formula  case  method  remark  O 1s XPS binding energy referred to the vacuum level of the surface before adsorption and calibrated to a single measured peak [eV]  O 1s BE shift from the substrate signal [eV]
α-cristobalite SiO2(101) with 4.9 single silanols per nm²  surface O atom (bonded to H and Si, and to Hf of the adsorbate; level with the adsorbate-free surface's top heavy atom) beside the adsorbed product of the step O-HfBr3* + NH3 → O-HfBr2(NH2)* + HBr (earlier: HfBr4 binds at O-H and loses Br as HBr), coverage 0.61 per nm²  PBEsol ΔSCF on r2SCAN+rVV10 geometries  its lab check passed, but had no case like this; the product may have lower forms  539.41  1.47
hydroxylated m-HfO2(-111) slab with 2.3 singly coordinated and 2.3 bridge-bonded OH groups per nm² of surface  surface O atom (bonded to 3 Hf, and to Hf of the adsorbate; 1.3 Å below the adsorbate-free surface's top heavy atom) beside the adsorbed product of the step O-H* + Hf(OMe)4 → O-Hf(OMe)3* + MeOH, θ = 0.76 nm⁻²  PBEsol ΔSCF on r2SCAN+rVV10 geometries  its lab check passed, but had no case like this; the product may have lower forms  535.44  0.09